Simulation summary

With CCSD(T)//ωB97X-D3(BJ), we obtain for the gas-phase electron-impact dissociative ionization e + OsOF2 → OsOF⁺ + F + 2e (remark: not checked against measurements; some of this molecule's thresholds have a large triples correction; a ground state's spin is unsure) a minimum energy thermochemically required for the reaction at 0 K of 14.30 eV.
With rev-vdW-DF2//r2SCAN+rVV10, we obtain for the reaction [C6H6N]* + Mo(PhEt)2 → [C6H6N]Mo(PhEt)* + PhEt (Mo(PhEt)2 = bis(ethylbenzene)molybdenum) at a full inhibitor layer of aniline (bound by aniline + OH* → C6H6N* + H2O; 4.5 per nm²) on OH-terminated amorphous Al2O3 (7.2 OH nm⁻²) (simulation cell cross-section 1.11 nm²) (remark: not checked against measurements; from a constrained structure, not a true saddle; one patch of a glass that a learned potential made; the slab has a lower form) an apparent barrier (transition state vs. separated reactants) of 3.67 eV.
Calculations on tetrakis(dimethylamido)hafnium adsorbed on a full inhibitor layer of aniline (bound by aniline → aniline*; 1.8 per nm²) on clean Pt(111) (simulation cell cross-section 1.67 nm²) with r2SCAN+rVV10 (remark: not checked against measurements) yield a molecular adsorption energy (negative if bound) of -1.26 eV.
With r2SCAN+rVV10, we obtain for the reaction [C2H2O2]H* + RuO4 → [C2H2O2]ORuO2(OH)* at a full inhibitor layer of acetic acid (bound by AcOH → C2H3O2* + ½ H2; 7.6 per nm²) on bare Ru(0001) (1.57 nm² cell) (remark: not checked against measurements) an adsorbed-product state energy with respect to the isolated reactants of -1.17 eV.
With r2SCAN+rVV10, we obtain for a surface O atom (bonded to 3 Hf, and to Mo of the adsorbate; 1.3 Å below the adsorbate-free surface's top heavy atom) beside the adsorbed product of the step O-H* + Mo(NtBu)2(NMe2)2 → O-Mo(NtBu)2(NMe2)* + HNMe2 on surface-hydroxylated m-HfO2(-111) (2.3 OH_t and 2.3 OH_br per nm²) (0.76 nm⁻² coverage) (remark: the product may have lower forms) a minimum bond distance r_min(O–Hf) of 2.16 Å, a maximum O–Hf bond length of 2.23 Å and a distance from surface O to the bonded Mo atom of the adsorbate of 2.20 Å.
Calculations on O vacancy in the vicinity of the a-In3GaZn2O8/a-HfO2 interface (0.5 Å into the amorphous In3GaZn2O8 from interface 1, total charge +1, reaction: H in the O vacancy → the vacancy + H on a nearby anion) with HISS + transition-state theory with a kT/h prefactor (remark: one path at one site in one model; the products have a lower arrangement; not checked against measurements) yield a log10 k_−1 (k_−1 in s⁻¹, reverse step, ZPE-corrected) at 125 °C of -2.7 and a log10 k_−1 (k_−1 in s⁻¹, reverse step, ZPE-corrected) at 400 °C of 3.9.
Calculations on the reaction O-H* + MoCl5 → O-MoCl4* + HCl at a full inhibitor layer of phenylphosphonic acid (bound by PhPO3H2 + OH* → PC6H6O3* + H2O; 3.4 per nm²) on amorphous SiO2 with 4.1 OH per nm² (1.45 nm² cell, gas at 10 Pa) with transition-state theory on r2SCAN+rVV10 (remark: not checked against measurements; from a constrained structure, not a true saddle; one patch of a glass that a learned potential made; the final products' energy is unknown; the slab has a lower form; with estimated vibrations) yield a log₁₀ of the net reaction rate per surface site (s⁻¹) at 250 °C, side reactions ignored of -35.1, a log₁₀ of the net reaction rate per surface site (s⁻¹) at 400 °C, side reactions ignored of -27.4 and a log₁₀ of the net reaction rate per surface site (s⁻¹) at 550 °C, side reactions ignored of -22.5.
Calculations on the elementary step WO2(CH3)Cl* + * → WO2Cl* + CH3* on W(110) with harmonic transition-state theory on RPBE//rev-vdW-DF2 (remark: an earlier saddle may be higher; the saddle is mainly another motion than the bond's breaking) yield a log10 k_f(200 °C) in s⁻¹ of 5.1, a log10 k_f(300 °C) in s⁻¹ of 6.3, a log10 k_f(400 °C) in s⁻¹ of 7.2 and a log10(k_rev/s⁻¹) at 300 °C, per site at unit coverages of 3.4.
Calculations on N occupying the oxygen site in amorphous 3:1:1 In-Ga-Zn oxide (former O site (4 × In, originally 2.12, 2.24, 2.34, 2.37 Å), E_F at CB edge, vs. 1/2 N2 and 1/2 O2) with DFT (r2SCAN) (remark: a learned potential made the glass; not checked against measurements, and a related check on crystals missed; a single hole may be bound too weakly; one site in one model) yield a ΔE_f (charge 0) of 4.81 eV.
With DFT (PBEsol), we obtain for a (111) superlattice of perovskite SrTiO3 and SrZrO3 (2 and 2 cation planes in turn, stress-free, space group Pc, pseudocubic axes a ≤ b ≤ c, single domain at 0 K and fixed strain) (remark: the same calculation in r2SCAN+rVV10 missed its lab check; omits the quantum motion that keeps real SrTiO3 non-polar) a static relative permittivity ε_r (lowest principal value) of 89.8, a second-largest principal static dielectric constant of 151 and a largest principal zero-frequency dielectric constant of 227.
With DFT (r2SCAN), we obtain for wurtzite AlN with La on 16.7% of the cation sites ((0001) film at 0% biaxial strain, one quasi-random Al40La8N48 cell, single domain) (remark: the same calculation in r2SCAN+rVV10 missed its lab check) an out-of-plane d33,f of a substrate-clamped film of 3.62 pm/V.
With DFT (r2SCAN), we obtain for Al_Zr in m-zirconia (in the q = -1 charge state) a 2-atom average of the Zr net atomic charge (Bader) at 3.4 Å from the defect center of 2.66 e, a net atomic charge from Bader analysis for one O atom 3.5 Å from the center of the defect of -1.30 e, a 2-atom average of the Zr net atomic charge (Bader) at 3.6 Å from the defect center of 2.66 e, a net atomic charge from Bader analysis for one O atom 3.7 Å from the center of the defect of -1.29 e and a net atomic charge from Bader analysis for one Zr atom 3.8 Å from the center of the defect of 2.65 e.